First-principles data

When diffusion of Au-site Ga via Au vacancies in Au (gold) in Fm-3m (path: the lowest for long-range travel) is calculated with r²SCAN (remark: a rival form or path lies close; the same calculation in PBEsol missed its lab check), the migration volume (positive if pressure raises the barrier) is 2.2 Å³, the slope of the migration barrier with tensile biaxial strain in the (111) plane (minimum over orientations) is -33 meV/%, the slope of the migration barrier with tensile biaxial strain in the (111) plane (maximum over orientations) is 24 meV/%, the slope of the migration barrier with tensile strain under uniaxial stress along [100] (minimum over orientations) is -30 meV/% and the slope of the migration barrier with tensile strain under uniaxial stress along [100] (maximum over orientations) is 13 meV/%.
We ran G0W0@ωB97X-D3(BJ)//ωB97X-D3(BJ) on gaseous Si(iPr)3 (name: triisopropylsilicon) (remark: not checked against measurements) and found that its binding energy of occupied level 13 (counted from the highest, with levels of like energy grouped) is 16.2 eV, its binding energy of occupied level 14 (counted from the highest, with levels of like energy grouped) is 19.0 eV, its binding energy of occupied level 15 (counted from the highest, with levels of like energy grouped) is 19.6 eV, its binding energy of occupied level 16 (counted from the highest, with levels of like energy grouped) is 22.2 eV and its binding energy of occupied level 17 (counted from the highest, with levels of like energy grouped) is 24.6 eV.
When an intermediate in the gas-phase ligand metathesis Co(CH2CHCH2)(CO)3 + SiCl4 → CoCl(CO)3 + SiCl3CH2CHCH2 (S = 0, its only reacting bonds being the original Co–C and the newly formed Co–Cl) is calculated with ωB97X-D3(BJ), the Si-C distance (bond that the reaction forms) is 2.85 Å and the Si-C Mayer bond order (bond that the reaction forms) is 0.09.
We ran LAK on r²SCAN geometries on an In atom (bonded to 6 O; 2.62 Å from the defect) at an O vacancy with one H 2.1 Å away (charge -1; as H on metal; the missing O was bonded to 3 In; the metals nearest to the vacant site are In at 1.6 Å, In at 1.8 Å, In at 2.1 Å, In at 3.6 Å and In at 3.8 Å) in In2O3 in the amorphous state (remark: such values missed their lab check, which had only other elements; a learned potential made the glass; it may ionize in a larger cell; metals trap two of the electrons, and in HSE06 such forms are almost never as stable as charge +1) and found that its quadrupole coupling C_Q of ¹¹⁵In is -271 MHz.